Calculated properties

Formula	Space group	System	Theory	Result
HgGeSe3	C222	-	r2SCAN+rVV10	net magnetic moment 0.00 μB per atom
ordered Cd0.5Zn0.5As2	F222	-	r2SCAN+rVV10	density 5.76 g/cm³; energy above competing phases 29 meV/atom; cohesive energy 2.68 eV/atom
L10 FePd	P4/mmm	-	r2SCAN	bulk modulus 179 GPa
Cs2Li2ZrTe4	C2/m	-	r2SCAN	density 4.79 g/cm³; energy above competing phases 19 meV/atom; cohesive energy 3.38 eV/atom
CaTaN2	P63/mmc	-	r2SCAN	least plasma energy over polarisations 4.08 eV; share of sunlight that a flat surface absorbs 51 %; transmittance of daylight through a film 200 nm thick 1 %; ratio of the second-greatest to the greatest of the three principal plasma energies 1
elpasolite Cs2NaLaBr6	Fm-3m	-	HSE06	calculated least direct gap 5.51 eV
BaHf(BO3)2	R-3	-	r2SCAN	bulk modulus 100 GPa
K	P63/mmc	-	r2SCAN	formation energy 0.03 eV per atom
Lu2TaReN6	Pc	-	r2SCAN+rVV10	static dielectric constant 65.7
Li6Pt7Al16	Fm-3m	-	r2SCAN	formation energy -0.81 eV per atom
Tl3SbTe3	P1	gap: HSE06, wavelength: 589, thickness: 500	r2SCAN+rVV10 with independent particles and HSE06's gap, at long wavelengths	long-wave refractive index by independent particles 4.26; long-wave birefringence by independent particles 0.708
BiO2	P42/mnm	-	r2SCAN, from the optical spectrum	plasma energy of the free electrons 3.63 eV
SrCa2Mg6N6	P-3m1	-	HSE06	calculated band gap 3.10 eV
PbLaO2Br	Cmcm	-	r2SCAN	volume 21.5 Å³ per atom
LuPaO4	R-3m	-	HSE06	calculated least direct gap 4.90 eV; calculated band gap with spin-orbit coupling 4.67 eV
LiSbO3	R3c	-	r2SCAN	static dielectric constant 13.1